Calculated properties

- Ni1 O6 Sb2 (No. 136): r2SCAN+U DOS effective mass md* of the conduction band 0.28 m₀, effective density of states at the conduction band edge at room temperature 3.8e+18 cm⁻³, separation between the lowest conduction band and the next one of the same spin 2.12 eV, valence-band hole effective mass 13 m₀, valence-band density-of-states effective mass 17 m₀, effective valence band density of states (300 K) 1.7e+21 cm⁻³